LaPtCu4 (F-43m, no. 216)
functional: DFT (LDA)
electronic density of states near the Fermi level (within about 0.4 eV): 0.460 states/eV per atom

Sr3Cu3Zn8 (Immm, no. 71), substitutional Al impurity at the Zn site (4-fold site), 6.25% Al doping
functional: DFT-HSE06
electronic density of states near the Fermi level (within about 0.4 eV): 0.370 states/eV per atom

ZrInSb2 (Amm2, no. 38)
functional: MS-PBEl
electronic density of states near the Fermi level (within about 0.4 eV): 0.352 states/eV per atom

ScHfPt (Pnma), Ni substituting for Pt, 1 in 8
functional: DFT-HSE06
electronic density of states near the Fermi level (within about 0.4 eV): 0.413 states/eV per atom

Ti6Pt7Al16 (Fm-3m), Nb substituting for Ti, 1 in 6
functional: r2SCAN+SOC
electronic density of states near the Fermi level (within about 0.4 eV): 0.294 states/eV per atom

NbWMoS6 (P3m1), Sb substituting for S (site 1 of 6), 1 in 24
functional: r2SCAN+SOC
electronic density of states near the Fermi level (within about 0.4 eV): 0.216 states/eV per atom

PuCoAl (P-62m, no. 189), substitutional W impurity at the Pu site, 1 out of 9
functional: DFT (LDA)
remark: doubtful
electronic density of states near the Fermi level (within about 0.4 eV): 1.945 states/eV per atom
electron spin polarization in an energy window around EF: 62.42 %
cell spin magnetic moment: 34.97 μ_B
largest local magnetic moment (spin contribution): 4.473 μ_B

Al2C (P-3m1, no. 164), substitutional Sn impurity at the Al site, 1 out of 18
functional: DFT-PBEsol
electronic density of states near the Fermi level (within about 0.4 eV): 0.148 states/eV per atom

Ag4In5 (C2/m, no. 12)
functional: SCAN+rVV10
electronic density of states near the Fermi level (within about 0.4 eV): 0.300 states/eV per atom

Ga6N5As (Cm, no. 8)
functional: DFT-PBEsol
electronic density of states near the Fermi level (within about 0.4 eV): 0.047 states/eV per atom

YGa6 (P4/nbm, no. 125), neutral Ga interstitial, cell size N_atoms = 28
functional: DFT (LDA)
electronic density of states near the Fermi level (within about 0.4 eV): 0.255 states/eV per atom

B7N5P2 (R3m)
functional: MS0
electronic density of states near the Fermi level (within about 0.4 eV): 0.030 states/eV per atom